Calculated properties

Compound  Space group  Case  Method  Remark  Result
palladium (111) surface, bare before adsorption, with 1.3 × 10¹⁴ Cl atoms/cm² adsorbed  -  0.79 nm² surface cell  r²SCAN+rVV10  from a provisional projection; its electronic state is in doubt; r2SCAN+rVV10's magnetism here may be an artefact  ICOHP averaged over the bonds from added Cl in a face-centred cubic (fcc) hollow to its 3 Pd neighbours -1.62 eV; mean Cl–Pd bond index ICOBI at the fcc adsorption site (added Cl coordinated by 3 Pd) 0.24
ZrO2 (polar orthorhombic, No. 29) doped with Y on 6.25% of cation sites and H on 3.12% of anion sites  -  σ = 0, Zr30Y2O62H2 SQS (one configuration), homogeneous P reversal through P4_2/nmc  DFT (LDA)  the same calculation in r2SCAN+rVV10 missed its lab check; real films switch at far lower fields  ideal coercive field from the steepest point of the switching energy profile, forward 7.9 MV/cm; theoretical intrinsic coercivity from the steepest slope of the polarization-reversal path, backward 7.2 MV/cm
hydroxylated anatase TiO2(001) slab with 4.7 terminally bound OH per nm² of surface  -  N atom (in C10H31N5Ta; bonded to H, 2 C and Ta) of reacted Ta(NMe2)5 (turned into C10H31N5Ta (with H from the slab, on O)), areal coverage of 0.78 per square nanometer  PBEsol ΔSCF on r²SCAN+rVV10 geometries  its lab check passed, but had no case like this; the real surface's full reconstruction is left out; other products may be lower  EB(N 1s) (adsorbate-free surface E_vac = 0, calibrated to one experimental line) 404.98 eV
OH-terminated α-cristobalite SiO2(101) with 4.9 OH nm⁻² as single silanols  -  reaction O-H* + Al(OiPr)3 → O-Al(OiPr)2* + iPrOH (first ligand exchange), 1.63 nm² supercell  r²SCAN+rVV10  -  ΔE_ZPE for the forward barrier from the adsorbed state -0.14 eV; zero-point vibrational energy (ZPVE) correction to the transition state energy with respect to the isolated reactants -0.11 eV; zero-point vibrational energy (ZPVE) correction to the adsorption energy prior to reaction 0.03 eV; zero-point energy correction to the reaction energy (separated reactants to separated products) 0.01 eV
amorphous InZnO_x (In/Zn = 2/1)  -  O atom (bonded to 3 In and 1 Zn; 3.87 Å from the defect) at interstitial H (charge -1; as a hydroxyl; nearest metals In at 2.4 Å, In at 2.7 Å, In at 2.7 Å, In at 2.8 Å and Zn at 2.8 Å)  LAK on r²SCAN geometries  such values missed their lab check; a learned potential made the glass; the structure isn't a minimum in HSE06; it may ionize in a larger cell; metals trap two of the electrons, and in HSE06 such forms are almost never as stable as charge +1; the sign means little, as η is near 1  ¹⁷O QCC (C_Q) 0.76 MHz
monoclinic HfO2(001) between Ti3AlC(001) electrodes  -  Hf atom (bonded to 5 O at 1.97 to 2.30 Å and 1 B at 2.58 Å; bonded to the added B; 2.6 Å into the monoclinic HfO2(001) from the electrode's outer plane) at interstitial B (0.6 Å outside the electrode's outer plane) in a stack  DFT (r2SCAN)  one small model of the interface; the stack's own moments are left out  net atomic charge of Hf from Bader analysis of the ground state 2.41 e; change in the atom's electron count on creating its core hole, for bands within about 1 eV of the Fermi level 0.52
reaction Ru(acac)2(CO)2* → Ru(acac)(CO)2* + acac* on Ru(0001) precovered with 5.0 O per nm²  -  1.59 nm² cell, acac: acetylacetonate  harmonic transition-state theory on rev-vdW-DF2  this method missed its lab check on clean surfaces' barriers; a lower path may have been missed; DFT didn't follow the whole path; may be too fast, as any rise to the separated fragments isn't counted  log10 k_fwd (s⁻¹) at 200 °C 6.0; log10 k_fwd (s⁻¹) at 300 °C 7.3; log10 k_fwd (s⁻¹) at 400 °C 8.2
an extra Ag atom in porous organosilicate glass (SiCOH) with two methyl groups to three Si  -  charge +2, Fermi level at mid-gap, mean over cells' lowest sites  PBEsol on r²SCAN geometries  not checked against measurements; the glass is a bond-switching model  insertion energy relative to bulk Ag 6.04 eV; solution energy relative to a free Ag atom 2.95 eV
IrSi  No. 62  Mo_{i} migration, b is the shortest and c the longest lattice vector  DFT (r2SCAN)  not checked against measurements  Em along [010] 1.50 eV; Em (3D) 1.68 eV; solution energy at the highest saddle point, relative to bulk Mo 4.68 eV
Ru2Al3  I4/mmm  Mg on Al's site, the lowest of the inequivalent sites, rich limits set by the pure elements or spontaneous vacancies, ignoring other compounds  PBEsol on r²SCAN geometries  not checked against measurements  dissolution energy of Mg from bulk Mg (Ru-rich) 0.28 eV; dissolution energy of Mg from bulk Mg (Al-rich) 1.40 eV
vacuum-separated Hf0.5Zr0.5O2 (001) slab containing 6 cation planes and constructed from the non-centrosymmetric orthorhombic structure (space group Pca2_1)  -  polar axis ∥ c, Hf–Zr alternating planes, 1×2 cell, 2(OH⁻ on +P face + H⁺ on −P face), 1 Be on Hf and 1 V_O per 53 Å² cell, dopants away from both surfaces in the middle layers  PBEsol on r²SCAN+rVV10 geometries  not checked against measurements; the doped film is only metastable; includes a rearrangement of a face  Be solution energy with wurtzite BeO as the Be source and monoclinic HfO2 as the sink 1.830 eV per Be
reactant complex of the gas-phase protolysis Rh(EtCp)(cod) + HCOOH → Rh(HCOO)(cod) + EtCpH  -  singlet; EtCpH: 1-ethylcyclopentadiene, cod: 1,5-cyclooctadiene  PBE0-D3(BJ)//ωB97X-D3(BJ)  not checked against measurements  H_rel (298 K, separated reactants as zero) -33.4 kJ mol⁻¹
HCOOH* dissociation into HCO* and OH* on Ir(211) with 1.8 preadsorbed CH2CHCH2 per nm²  -  surface cell area 1.09 nm²  optB88-vdW//rev-vdW-DF2  the same calculation in rev-vdW-DF2 missed its lab check on clean surfaces' barriers  ETS − EIS, with the adsorbed reactant as initial state 0.46 eV; reverse activation barrier from the separately adsorbed products 1.22 eV; ETS(covered) − ETS(clean), both relative to the gas phase 0.01 eV
hydroxyl-covered monoclinic ZrO2(-111) with a bridging OH density of 4.5 × 10¹⁴ cm⁻²  -  Hf atom (bonded to O and 11 C, and to O of the surface) of intact adsorbed Hf(MeCp)2Me(OMe), areal coverage of 0.75 per square nanometer  r²SCAN on r²SCAN+rVV10 geometries  -  Bader atomic charge q(Hf) in the electronic ground state 2.27 e; Q_Bader of Hf (final state, incl. core-hole charge) 2.15 e; adsorbate Bader electron gain in the core-hole state (overstates charge transfer) 0.18
wurtzite AlN  P63mc  Ca on Al's site next to Y on Al's site, charge +1, spin 1, about Cs symmetry, nucleus: Y with 5 N at 2.13 to 2.96 Å, part of the defect, 4.67 Å from the atom with the most spin  hybrid DFT (HSE06)  -  Voronoi spin population of the atom 0.000 electrons; atomic p spin population ρp (PAW sphere) 0.001 electrons
amorphous SiOCN (hydrogen content 11 at.%, cell composition Si40O40N18C10H14)  -  reaction Si-N + CH3OH → Si-OCH3 + H-N of one molecule with one Si-N bond, one site chosen for a low-lying product: 1.75 Å bond, attacked Si with 2 O and 2 N neighbors, leaving N with 3 Si neighbors, angles to the bond 125° and 126°  transition-state theory on r²SCAN+rVV10  not checked against measurements; the glass is a bond-switching model; no tunnelling or back reaction  decadic logarithm of the kinetic prefactor in s⁻¹ with the zero-point vibrational term at 900 °C 12.0
(0001) surface of β-Si3N4 with OH and NH coverages of 6.0 and 6.0 nm⁻²  -  surface O atom (bonded to Si; accepting 3 H bonds from N; level with the adsorbate-free surface's top heavy atom) beside reacted Ta(NMe2)5 (turned into C10H31N5Ta (with H from the slab, with no bond to the surface)), areal coverage of 0.67 per square nanometer  r²SCAN+rVV10  the surface is metastable, as it has a lower form; other products may be lower  length of the O–Si bond 1.58 Å; d_min(H···A) for H-bonds accepted from N 1.62 Å
a bilayer of GaSe-type GaInTe2 (Te-In-Ga-Te from the bottom) on GaSe-type GaInTe2 (Te-Ga-In-Te from the bottom) sliding from AbbA BccB to AbbA CaaC stacking  -  sites lettered from the bottom, anions in capitals  r²SCAN+rVV10  this method missed its lab check  width of a shear stacking boundary according to the Frenkel-Kontorova model 3.95 nm
amorphous GaZnO_x (Ga/Zn = 1/2)  -  O atom (bonded to 2 Ga and 1 Zn; to 1 Ga and 2 Zn without the defect; 2.63 Å from the defect) at an O vacancy holding one H (charge -1; as H on metal; the missing O was bonded to 1 Ga and 2 Zn; nearest metals Zn at 1.4 Å, Ga at 1.6 Å, Zn at 2.3 Å, Zn at 3.2 Å and Zn at 3.3 Å)  HSE06 on r²SCAN geometries  such values missed their lab check; a learned potential made the glass; metals trap two of the electrons, and in HSE06 such forms are almost never as stable as charge +1  ¹⁷O QCC (C_Q) 4.64 MHz
an adatom of In on free-standing monolayer 1T-ZrS2  -  -  hybrid DFT (HSE06)  the defect holds the carrier little better than the perfect sheet does; such values missed their lab check  trap level Et − Ev (2+/1+) -0.24 eV; trap depth Ec − Et (2+/1+) 2.30 eV; (+2/+1) charge transition level relative to the vacuum level -7.35 eV
CuCl(110) slab  -  ligand transfer Cl* + HCOOH → HCOO* + HCl, which hands HCOO to a top Cu atom (originally bonded to 3 Cl), 1.60 nm² surface cell  ωB97M-V//r²SCAN+rVV10  not checked against measurements; the whole slab distorted, so it may not be the real surface  adsorption energy of the unreacted molecule (negative = exothermic) -0.49 eV; net reaction energy including product desorption, relative to the separated reactants 0.72 eV; energy of reaction from the isolated reactants to the adsorbed products, without desorption 0.43 eV; E_des(product) 0.29 eV
hexagonal La2O3  -  point defect Ni_{La}, net spin moment: 2 μB for charge -1, 1 μB for charge -2, metastable defect configuration for charge -2  DFT (r2SCAN)  it has rearranged away from the named sites; this method missed its lab check  trap level Et − Ev (1−/2−) 2.78 eV; trap depth Ec − Et (1−/2−) 1.45 eV
hydrogen-passivated Si0.5Ge0.5(100)-2×1 surface with a single H bonded to every dimer atom  -  etch step (*Ge)2(*SiH)Ge• + CHF3(g) → (*Ge)2(*SiH)GeF + CHF2(g) (the dangling bond taking F from CHF3), 1.22 nm² surface cell  r²SCAN+rVV10  one random arrangement of the alloy  Ge-F distance at the transition state (a bond that the reaction forms) 2.04 Å; fluorine–carbon separation in the transition state for the bond that breaks 1.81 Å; transition-state imaginary frequency ν‡ (lower limit) 590 cm⁻¹
amorphous GaZnO_x (Ga/Zn = 2/1)  -  O atom (bonded to 1 Ga and 2 Zn; 3.51 Å from the defect) at interstitial H (charge -1; as H on metal; nearest metals Ga at 1.6 Å, Zn at 2.5 Å, Zn at 3.0 Å, Zn at 3.1 Å and Zn at 3.2 Å)  LAK on r²SCAN geometries  such values missed their lab check; a learned potential made the glass; usually not the lowest form at this charge  ¹⁷O QCC (C_Q) 3.53 MHz